Computed values

monoclinic CaThI4Br2 [C2, no. 5] was studied in r2SCAN+D3(BJ), where its mean distance from I to its 2 nearest neighbours equals 3.094 Å and its mean distance from Br to its 2 nearest neighbours equals 2.873 Å.